Calculated properties

the reaction SiH3* → SiH2* + H* on Ni-terminated δ-Ni2Si(100) (axes b < a < c)
functional: rev-vdW-DF2
remark: this method missed its lab check
activation barrier relative to the adsorbed reactant: 0.37 eV

decomposition of surface-bound SiH2Cl to surface-bound SiH2 and chlorine adatom on Mo(321)
functional: RPBE//rev-vdW-DF2
remark: further bonds break past the saddle
activation barrier relative to the adsorbed reactant: 0.29 eV

AlF2_ads → AlF_ads + F_ads on aluminum-terminated RuAl(100)
functional: optB88-vdW//rev-vdW-DF2
remark: the same calculation in rev-vdW-DF2 missed its lab check
activation barrier relative to the adsorbed reactant: 0.54 eV

Rh(C2H4)(acac)* → Rh(C2H4)* + acac* on Rh(111), acac: acetylacetonate
functional: optB88-vdW//rev-vdW-DF2
remark: the same calculation in rev-vdW-DF2 missed its lab check
activation barrier relative to the adsorbed reactant: 0.28 eV

reaction Ni(EtCp)* → Ni(cyclo[C(CHCH3)CHCHCHCH])* + H* on Al/Ni-terminated NiAl(110)
functional: optB88-vdW//rev-vdW-DF2
remark: the same calculation in rev-vdW-DF2 missed its lab check
activation barrier relative to the adsorbed reactant: 1.06 eV

reaction Ru(tmm)(CO)3* → Ru(tmm)(CO)2* + CO* on Ru(0001) precovered with 7.5 NH per nm², 1.59 nm² cell, tmm: trimethylenemethane
functional: RPBE//rev-vdW-DF2
remark: the barrier may be too high, as the path starts above the reactants' lowest state; an earlier saddle may be higher; the reactant is unbound in this method, so this means little
activation barrier relative to the adsorbed reactant: 0.54 eV

AlClF2_ads → AlF2_ads + Cl_ads on aluminum-terminated Al3Ta(110)
functional: rev-vdW-DF2
remark: this method missed its lab check
activation barrier relative to the adsorbed reactant: 0.76 eV
Ea,app (from the gas-phase reactant): -1.68 eV

Mo(NH3)F_ads → MoF_ads + NH3_ads on Mo2N(001) (β phase, Mo/N surface termination)
functional: r2SCAN+rVV10//rev-vdW-DF2
remark: the same calculation in rev-vdW-DF2 missed its lab check
activation barrier relative to the adsorbed reactant: 0.35 eV

the reaction MoI4* → MoI3* + I* on Mo/Si-terminated tetragonal MoSi2(110)
functional: optB88-vdW//rev-vdW-DF2
remark: the same calculation in rev-vdW-DF2 missed its lab check; the saddle has no imaginary mode on a rigid slab
activation barrier relative to the adsorbed reactant: 0.47 eV
Ea,app (from the gas-phase reactant): -5.43 eV

surface reaction CH2CHCH2* → CH2CCH2* + H* on the Si-terminated IrSi(011) surface (axes b < a < c)
functional: optB88-vdW//rev-vdW-DF2
remark: the same calculation in rev-vdW-DF2 missed its lab check
activation barrier relative to the adsorbed reactant: 1.47 eV

the reaction CH3C(C)OH* → CH3C(C)O* + H* on Ir(111)
functional: r2SCAN+rVV10//rev-vdW-DF2
remark: the same calculation in rev-vdW-DF2 missed its lab check
activation barrier relative to the adsorbed reactant: 0.49 eV

elementary step CH3C(CH2)CH2* → TMM* + H* on Cu(111) (TMM = trimethylenemethane), tmm: trimethylenemethane
functional: RPBE//rev-vdW-DF2
activation barrier relative to the adsorbed reactant: 1.25 eV

the reaction TiI* → Ti* + I* on Si-terminated TiSi(210) (axes b < c < a)
functional: rev-vdW-DF2
remark: this method missed its lab check; the top lies below the separated reactants or products
activation barrier relative to the adsorbed reactant: 0.96 eV

the reaction Al(C2H5)2* → Al(C2H5)* + C2H5* on Al/Co-terminated CoAl(110)
functional: RPBE//rev-vdW-DF2
activation barrier relative to the adsorbed reactant: 0.03 eV

splitting of an adsorbed H2O2 molecule into 2 OH adspecies on Ni(111)
functional: r2SCAN+rVV10//rev-vdW-DF2
remark: the same calculation in rev-vdW-DF2 missed its lab check; the saddle is mainly another motion than the bond's breaking
activation barrier relative to the adsorbed reactant: 0.05 eV
Ea,app (from the gas-phase reactant): -0.67 eV

Al(CH3)Cl_ads → Al(CH3)_ads + Cl_ads on aluminum-terminated theta-phase CuAl2(001)
functional: RPBE//rev-vdW-DF2
activation barrier relative to the adsorbed reactant: 0.37 eV

the reaction OH* → H* + O* on Si-terminated PtSi(011) (axes b < a < c)
functional: optB88-vdW//rev-vdW-DF2
remark: the same calculation in rev-vdW-DF2 missed its lab check
activation barrier relative to the adsorbed reactant: 1.56 eV

the reaction PO* → O* + P* on Co(0001)
functional: rev-vdW-DF2
remark: this method missed its lab check
activation barrier relative to the adsorbed reactant: 0.59 eV

dissociation of N(CH3)2* into CH3NCH2* and H* on N-terminated ε-TaN(10-11)
functional: r2SCAN+rVV10//rev-vdW-DF2
remark: the same calculation in rev-vdW-DF2 missed its lab check
activation barrier relative to the adsorbed reactant: 1.02 eV

reaction TiCp2* → Ti(Cp)* + (Cp)* on Al-terminated Al3Ti(110)
functional: RPBE//rev-vdW-DF2
remark: a bond is so stretched that an adsorbate may be little more than its pieces; the top lies below the separated reactants or products
activation barrier relative to the adsorbed reactant: -0.01 eV

cyclo[CCHCHCHCH]* → cyclo[CCCHCHCH]* + H* on Al/Sc-terminated Al3Sc(111)
functional: optB88-vdW//rev-vdW-DF2
remark: the same calculation in rev-vdW-DF2 missed its lab check
activation barrier relative to the adsorbed reactant: 1.30 eV

surface reaction AlFI3* → AlFI2* + I* on the Al-terminated γ-TiAl(110) surface
functional: RPBE//rev-vdW-DF2
activation barrier relative to the adsorbed reactant: 0.60 eV

reaction Ti(CH3NCH2)(N(CH3)2)* → Ti(N(CH3)2)* + CH3NCH2* on Si-terminated C54-TiSi2(111)
functional: rev-vdW-DF2
remark: this method missed its lab check
activation barrier relative to the adsorbed reactant: 0.78 eV

reaction SiH2Cl2* → SiH2Cl* + Cl* on Si-terminated ZrSi2(021) (axes c < a < b)
functional: r2SCAN+rVV10//rev-vdW-DF2
remark: the same calculation in rev-vdW-DF2 missed its lab check; DFT didn't follow the whole path
activation barrier relative to the adsorbed reactant: 0.22 eV
Ea,app (from the gas-phase reactant): -0.24 eV

dissociation of adsorbed CH3OH into adsorbed CH3 and OH on the Si-terminated NbSi2(10-12) surface
functional: RPBE//rev-vdW-DF2
remark: a structure isn't fully relaxed; a lower path, on which other bonds change too, may exist
activation barrier relative to the adsorbed reactant: 0.96 eV
Ea,app (from the gas-phase reactant): 0.89 eV